Simulation summary

vacancy-compensated In-doped Pca2₁ Hf0.5Zr0.5O2, In on 12.5% of cation sites and vacancies on 3.12% of O sites (fully relaxed, single Hf14Zr14In4O62 SQS) was studied in HSE06 hybrid DFT (remark: not checked against measurements), where its a-axis length equals 5.253 angstrom, its unit-cell dimension along the b axis equals 5.062 angstrom and its lattice constant c equals 5.107 angstrom.
polar orthorhombic (Pca21) Hf0.5Zr0.5O2 with Ga on 3.12% of the cation sites and F on 1.56% of the anion sites (stress-free, one quasi-random Zr16Hf15GaO63F cell, uniform polarization reversal with the polar and spacer layers swapping roles) was studied in r2SCAN+rVV10, where its average anion displacement relative to the cations equals 0.548 angstrom and its anion effective charge Z_eff averaged over its displacement equals -1.94 e.
Within r2SCAN+rVV10, CO2 adsorbed on the clean, buckled-dimer Ge(100)-p(2×2) surface (adsorbed as the whole molecule, 0.78 per square nanometre) is found to have a nearest nonbonded approach of adsorbate O to surface Ge of 3.46 angstrom and a largest change in carbon-oxygen bond length on adsorption of 0.001 angstrom.
An O atom (neighbours Ga at 1.86 Å (which has 4 O), In at 2.12 Å (5 O), In at 2.13 Å (5 O); 2.89 Å from the defect) at an O vacancy (charge +1; the missing O was bonded to 2 In and 2 Zn; nearest metals Zn at 1.8 Å, In at 2.2 Å, In at 2.5 Å, Zn at 2.6 Å and Ga at 3.3 Å) in non-crystalline In–Ga–Zn oxide with [In]:[Ga]:[Zn] = 1:1:2 was studied in HSE06 on r2SCAN geometries (remark: a learned potential made the glass; this form is never the stable one in HSE06), where its s-projected atomic spin population (PAW sphere) equals 0.010 electrons and its l = 1 projected spin population in the atom's PAW augmentation sphere equals 0.064 electrons.